Simulation summary

Compound	Space group	Case	Functional	Remark	Result
the gas-phase dissociation InCl2(SMe)⁻ → InCl(SMe)⁻ + Cl	-	-	ωB97M-V//ωB97X-D3(BJ)	not checked against measurements	dissociation energy D_0 2.96 eV
zinc blende Si₀.₅Ge₀.₅	F4̄3m, No. 216	Ta substituting for Si, ordered alloy, total magnetic moment 1 μB for q = 0 and 2 μB for q = -1	r2SCAN	from an extrapolated curve; such barriers missed their lab check, and real ones can be far lower	classical barrier for hole capture at charge state -1 (configuration-coordinate diagram) 1.30 eV
monoclinic hafnium oxide	-	In substituting for Hf, charge state -1	PBEsol	-	interatomic distance r(In–O) to the 7th closest O atom 2.35 angstrom; k_stretch(In–O) for the 7th nearest O 0.4 eV/Å²
Si–H bond scission by HF(aq) in the SiH₂(SiH₃)–H cluster model of Si	-	extra explicit H2O: 3, etchant: 1 mol/L, pathway: direct, no adduct	DLPNO-CCSD(T)/CBS//B3LYP-D4 plus ωB97M-V/SMD solvation	this method missed its lab check; the change with temperature is unreliable	log10 of the pseudo-first-order Eyring rate constant per bond in s⁻¹ at 80 °C and 1 mol/L etchant -3.6
balanced reaction Ru(PF₃)₅(g) + 15 HCOOH(g) ⟶ Ru(s) + 15 HF(g) + 5 PH₃(g) + 15 CO₂(g)	-	-	RPBE//rev-vdW-DF2	this method missed its lab check, putting depositions too far uphill	reaction energy from total electronic energies 4.91 eV; free energy change of the reaction at 200 °C, 1 bar of each gas -9.23 eV; free energy change of the reaction at 300 °C, 1 bar of each gas -11.78 eV; free energy change of the reaction at 400 °C, 1 bar of each gas -14.34 eV
gaseous Nb(NH2)⁺	-	cation of: amidoniobium	ωB97M-V//ωB97X-D3(BJ)	-	ground-state multiplicity 4
amorphous SiO₂ surface with an OH density of 4.1 nm⁻²	-	reaction C2F3O2* + H* → CF3COOH at a full inhibitor layer of CF3COOH (bound by CF3COOH + OH* → C2O2F3* + H2O; 3.4 per nm²), A = 1.45 nm² per cell	optB88-vdW//r2SCAN+rVV10	r2SCAN+rVV10 missed its lab check on layers' densities and losses; one patch of a glass that a learned potential made; the slab has a lower form	reaction energy to the separated products 1.31 eV
C (carbon)	Fd3̄m, No. 227	Na interstitial defect, defect charge +1, carrier-phonon scattering not included	HSE06 (partly with r2SCAN force constants) + T-matrix and Boltzmann transport	the same calculation in r2SCAN missed its lab check on dopants that give free carriers; from a small supercell, whose images affect the defect strongly	phonon thermal conductivity at 300 K and a defect density of 1 × 10¹⁷ cm⁻³ 2590 W/(m·K); phonon thermal conductivity at 300 K and a defect density of 1 × 10¹⁸ cm⁻³ 2410 W/(m·K); lattice thermal conductivity (LTC) with 1 × 10^19 defects/cm^3 at T = 300 K 1600 W/(m·K); κ_latt(300 K) at a defect concentration of 1×10²⁰ cm⁻³ 688 W/(m·K); phononic thermal conductivity at 300 K with 1 × 10²¹ defects per cubic centimetre 268 W/(m·K)
the gas-phase dissociative electron attachment e⁻ + SiHClBr2 → SiHBr2⁻ + Cl	-	-	CCSD(T)//ωB97X-D3(BJ)	not checked against measurements	thermodynamic threshold (T = 0 K) 2.03 eV
reaction ring-C6* → chain-C6* on Al/Sc-terminated Al3Sc(111)	-	chain-C6: a chain of bare carbon atoms, ring-C6: a ring of bare carbon atoms	harmonic transition-state theory on rev-vdW-DF2	this method missed its lab check on barriers	log10 kf(200 °C) in s⁻¹ -0.9; log10 kf(300 °C) in s⁻¹ 1.7; log10 kf(400 °C) in s⁻¹ 3.6; common logarithm of the rate constant of the back reaction in s⁻¹ at 300 °C 6.8
Cu replacing Ru at the Σ9 (221) symmetric tilt boundary about [11̄0] in CsCl-type RuAl	-	0.80 nm² per solute atom	PBEsol	not checked against measurements	change in ideal work of separation per segregant atom, Rice-Wang thermodynamic model, segregant at its most favourable site on either fracture surface (negative if embrittling) -1.42 eV
gas-phase reaction TeMe(OMe) → TeMe + OMe	-	-	a collision-limit estimate on ωB97M(2)//PBE0-D3(BJ)	not checked against measurements; spin-orbit coupling is treated only roughly	log₁₀ of the upper-bound high-pressure-limit rate coefficient in s⁻¹ at 200 °C -6.1; log₁₀ of the upper-bound high-pressure-limit rate coefficient in s⁻¹ at 300 °C -1.9; log₁₀ of the upper-bound high-pressure-limit rate coefficient in s⁻¹ at 400 °C 1.0
amorphous Ga-Zn-O with Ga:Zn = 2:1	-	O atom (neighbours Ga at 1.90 Å (which has 4 O), Zn at 1.98 Å (4 O), Zn at 2.05 Å (4 O), Zn at 2.10 Å (4 O); 1.75 Å from the defect) at an O vacancy (charge +2; the missing O was bonded to 2 Ga and 2 Zn; nearest metals Ga at 1.8 Å, Zn at 2.3 Å, Zn at 2.6 Å, Ga at 2.6 Å and Zn at 3.0 Å)	LAK on r2SCAN geometries	such values missed their lab check; a learned potential made the glass; includes a lasting rearrangement of the glass	¹⁷O quadrupole coupling constant (C_Q) -5.60 MHz; electric-field-gradient (EFG) asymmetry η 0.64
gas-phase dissociative ionization e⁻ + InMe3(OH2) → InMe2(OH2) + CH3⁺ + 2 e⁻	-	-	PBE0-D3(BJ)//ωB97X-D3(BJ)	not checked against measurements	thermodynamic threshold (T = 0 K) 12.68 eV
Al dopant on the Hf site at the 180° (100) domain wall in orthorhombic Pca2_1 HfO₂	-	with the tetragonal pattern reversed and the polar layers in register, charge -1, defect at (0, 0, 0) of the non-polar parent's cell, one defect per 51 Å² of wall	LDA on r2SCAN+rVV10 geometries	not checked against measurements; uncorrected for its images' field, which can attract the wall	energy difference between the two domains (absolute value) 0.003 eV
initially bare Si(100), with buckled dimers (p(2×2)), after adsorbing 10.2 Cl per nm²	-	1.18 nm² cell	r2SCAN+rVV10	a rebuilt layer, which a real surface needn't reach	average Bader charge, before surface modification, on surface Si atoms that receive 1 added Cl -0.05 e; mean atoms-in-molecules (AIM) Bader charge after the modification for surface Si having 1 added Cl in its coordination shell 0.69 e; average backbond length to Si before the modification for surface Si bound to 1 of the added Cl (intact backbonds only) 2.358 angstrom; mean interatomic distance along intact Si–Si back bonds in the modified surface, for surface Si binding 1 added Cl 2.373 angstrom